Computed values

At the rev-vdW-DF2 level, the reaction TiF4* → TiF3* + F* on Si/Ti-terminated C54-TiSi2(131) (axes a < b < c) (remark: this method puts whole depositions too far uphill) shows a reaction energy for separately adsorbed reactants and products of -0.86 eV.
According to r2SCAN+rVV10//rev-vdW-DF2, Al(CH₃)₂Cl₂* → Al(CH₃)₂Cl* + Cl*, Al/Cu-terminated θ-CuAl₂(101) (remark: this method puts whole depositions too far uphill) has a reaction energy for separately adsorbed reactants and products of -0.53 eV.
At the optB88-vdW//rev-vdW-DF2 level, the Ru(CO)₅* fragmentation step giving Ru(CO)₄* + CO* on an Ru(0001) slab (remark: this method puts whole depositions too far uphill; a ligand is bound by another atom than usual) shows a reaction energy for separately adsorbed reactants and products of -0.19 eV.
According to r2SCAN+rVV10//rev-vdW-DF2, the reaction Sc(N(CH3)2)3* → Sc(CH3NCH2)(N(CH3)2)2* + H* on Sc/Si-terminated ScSi(010) (axes c < a < b) (remark: this method puts whole depositions too far uphill) has a reaction energy for separately adsorbed reactants and products of -0.61 eV.
According to r2SCAN on r2SCAN+rVV10 geometries, the reaction B-C + HBr → B-Br + H-C of one molecule with one B-C bond in amorphous SiBCN with 8 at.% H (Si₂₈B₂₄N₅₄C₈H₁₀ model) (local environment of one bond selected as typical: 1.57 Å long, 2 N and 1 C on the attacked B, 2 B and 2 Si on the outgoing C, whose other bonds lie at 108°, 113° and 114° to it) (remark: the same calculation in r2SCAN+rVV10 missed its lab check on reaction energies; the glass is a bond-switching model; this glass's gap and easiest reactions may be those of defects) has an overall reaction energy from the free gas molecule and guest-free glass to the product (negative if downhill) of 2.05 eV.
According to r2SCAN+rVV10, the reaction Si-O + HF → Si-F + H-O of one molecule with one Si-O bond in La₂Si₂O₇ in non-crystalline form (local environment of one typical 1.6 Å bond: 4 O around the attacked Si, 1 Si and 2 La around the leaving O, whose remaining bonds make 124° and 134° with that bond) (remark: this method missed its lab check on reaction energies; a learned potential made the glass; other bonds change too; the search is unsure in glasses with a metal; the molecule splits at another bond first) has an overall reaction energy from the free gas molecule and guest-free glass to the product (negative if downhill) of -0.48 eV.
According to rev-vdW-DF2, the elementary step Mo(NH₃)(CO)₆* → Mo(CO)₆* + NH₃* on the Mo/N termination of β-Mo₂N(001) (remark: this method puts whole depositions too far uphill; the program warned about an electronic state) has a reaction energy for separately adsorbed reactants and products of -1.93 eV.
According to rev-vdW-DF2//r2SCAN+rVV10, the etch step (*O)2Si(OH)2 + H2O(g) + H2O(g) → (*O)Si(OH)3 + *OH + H2O(g) (H2O breaking the Si-O back bond, with a second H2O as the proton's relay; once the site has reacted with 1 H2O) on Si₂N₂O (amorphous, surface groups per nm²: 1.7 NH₂, 3.4 OH, 3.4 NH) (at the Si atom initially coordinated to four O atoms at 1.61, 1.62, 1.64 and 1.65 Å, breaking the 1.65 Å bond, 1.18 nm² supercell) (remark: not checked against measurements; its edge-sharing tetrahedra may be unusually reactive; one patch of a glass that a learned potential made; one site of one small amorphous model; the reference surface relaxed to a lower form; the surface is metastable, as it has a lower form) has an E_rxn (non-interacting products minus non-interacting reactants) of -0.75 eV and an adsorbed product complex energy with respect to the isolated reactants of -1.18 eV.
According to r2SCAN+rVV10, the etch step (*NH)2(*O)SiF + HF(g) + NH3(g) → (*NH)(*O)SiF2···*NH2 + NH3(g) (HF adding across the Si-N back bond, with NH3 as the proton's relay; NH in place of two of the site's O neighbours) on hydroxylated α-cristobalite SiO₂(101) surface with a single-silanol density of 4.9 OH/nm² (1.63 nm² slab cell) (remark: not checked against measurements) has an energy of the separated products relative to the separated reactants of -0.61 eV, a final-state energy before desorption, relative to the separated reactants of -1.10 eV and a product desorption energy of 0.48 eV.
According to optB88-vdW//rev-vdW-DF2, the reaction HfCp(NH)Cl* → HfCp(NH)* + Cl* on Hf/N-terminated HfN(100) (remark: this method puts whole depositions too far uphill) has a reaction energy for separately adsorbed reactants and products of 0.22 eV.
At the rev-vdW-DF2 level, the elementary step SiH₃CH₃* → CH₃* + SiH₃* over the Si termination of NiSi₂(111) in the presence of preadsorbed nickel (15.6 atoms/nm²) (slab cell with a surface area of 1.15 nm²) (remark: not checked against measurements) shows a reaction energy for separately adsorbed reactants and products of 0.25 eV.
At the r2SCAN+rVV10//rev-vdW-DF2 level, the reaction N2H4* → 2 NH2* on Mo(321) precovered with 1.2 C6H6 per nm² (1.67 nm² cell) (remark: not checked against measurements) shows a reaction energy for separately adsorbed reactants and products of -3.79 eV.
According to RPBE//r2SCAN+rVV10, the etch step (*Si)SiCl3 + HCl(g) → *SiH + SiCl4(g) (HCl breaking the last Si-Si back bond; once the site has reacted with 2 HCl) on (100)-oriented Si₀.₅Ge₀.₅ with a 2×1 surface whose dimer atoms each carry one Cl (starting coordination of the Si site: 3 Cl at 2.04, 2.04, 2.04 Å + 1 Si at 2.38 Å, scissile bond 2.38 Å, A_cell = 1.22 nm²) (remark: not checked against measurements; includes the strain of a crowded layer; may include the relief of strain in an etched pit; one random arrangement of the alloy) has an E_rxn (non-interacting products minus non-interacting reactants) of -2.49 eV, an adsorbed product complex energy with respect to the isolated reactants of -2.22 eV and a desorption energy of the gas-phase product of -0.27 eV.
According to rev-vdW-DF2, the elementary step HI* → H* + I* on the (110) surface of tetragonal MoSi₂ terminated by both Mo and Si (remark: not checked against measurements) has a reaction energy for separately adsorbed reactants and products of -1.18 eV.
At the r2SCAN+rVV10 level, the ligand transfer F* + Ga(CH3)3 → CH3* + GaF(CH3)2, which hands CH3 to a top In atom (originally bonded to 6 F) on InF₃ (011̄2) (1.17 nm² slab cell) (remark: not checked against measurements) shows an energy of the separated products relative to the separated reactants of 0.28 eV, a final-state energy before desorption, relative to the separated reactants of -1.31 eV and a product desorption energy of 1.59 eV.
At the r2SCAN+rVV10//rev-vdW-DF2 level, CH₃OH* dissociation to CH₂OH* + H* at the (100) surface of iridium (remark: not checked against measurements) shows a reaction energy for separately adsorbed reactants and products of -0.62 eV.